Calculated properties

compound; symmetry; system; method; result
PtY2Te; R3m; (11-20)-oriented surface, 8.3-Å-thick slab; HSE06; mean density of states in a window of roughly ±0.2 eV centred on EF 0.285 states/eV per atom
CoTa4P; P4/mcc; (101)-oriented surface, 7.7-Å-thick slab; HSEsol; vacuum work function 4.34 eV
Nb8In; I4/mmm; (100) surface, 9.8 Å film; PBEsol; vacuum work function 3.96 eV
LiCN4H2O; P-1; -; rVV10; "VRH shear modulus G 12.11 GPa; E_VRH 32.50 GPa; Hill-averaged Poisson ratio 0.342"